[transition-state theory on HSE06-D3(BJ)//r²SCAN+rVV10] methylated amorphous SiO₂ with 2.8 Si-CH₃/nm² and 1.4 OH/nm² (model of SiOCH), HfCl4 adsorbed on a full inhibitor layer of acetic acid (bound by AcOH + OH* → C2H3O2* + H2O; 0.7 per nm²), supercell area of 1.45 nm² (remark: not checked against measurements; one patch of a glass that a learned potential made; the slab may have a lower form; with estimated vibrations): Arrhenius parameter Ea of molecular desorption at 250 °C = 1.14 eV, decadic logarithm of the molecular desorption rate constant in s⁻¹ at 150 °C = 3.5, decadic logarithm of the molecular desorption rate constant in s⁻¹ at 250 °C = 6.1, decadic logarithm of the molecular desorption rate constant in s⁻¹ at 350 °C = 7.8